At the r2SCAN+rVV10 shifted to the HSE06 gap level, Tb2PrK3Te6 (space group C2/m) shows a refractive index along c* at a wavelength of 589 nm of 2.60, a refractive index along the b axis at 589 nm of 2.93 and a refractive index for 589 nm light polarised parallel to the a-axis of 2.93.